[DFT (r2SCAN)] Al in Fm-3m, cleavage through a sheet of interstitial B in the (111) plane, 3.63 B per nm² or 1 per 4 primitive cells of the plane, neutral cell, cut between atomic planes 2.30 Å apart, with B in the crystal before cleaving (remark: estimated from the stress that remains): dilation normal to the plane of the sheet = 0.32 Å
[DFT (r2SCAN)] Cu in Fm-3m, cleavage through a sheet of Sn on Cu sites in the (100) plane, 3.92 Sn per nm² or 1 per 4 primitive cells of the plane, neutral cell, cut between atomic planes 1.79 Å apart, with Sn in the crystal before cleaving (remark: estimated from the stress that remains): dilation normal to the plane of the sheet = 0.32 Å
[DFT (r2SCAN)] Mo in #229, (100) cleavage through a layer of interstitial H, 2.52 H per nm² or 1 per 4 primitive cells of the plane, neutral cell, cut between atomic planes 1.58 Å apart, with H in the crystal before cleaving (remark: r2SCAN probably overstates the clean faces' magnetism; estimated from the stress that remains): dilation normal to the plane of the sheet = 0.02 Å